At the r²SCAN level, Zr4RuRh3 (space group P4/mmm, tetragonal) shows an absorption cross section per particle volume (C_abs/V) for a small sphere immersed in water, 400 to 700 nm of 15 μm²/μm³ and an absorption cross section per particle volume (C_abs/V) for a small sphere immersed in water, 700 to 1350 nm of 6.9 μm²/μm³. At the r²SCAN level, YGa5Al (space group P4/mmm, tetragonal) shows an absorption cross section per particle volume (C_abs/V) for a small sphere immersed in water, 400 to 700 nm of 6.9 μm²/μm³ and an absorption cross section per particle volume (C_abs/V) for a small sphere immersed in water, 700 to 1350 nm of 2.2 μm²/μm³.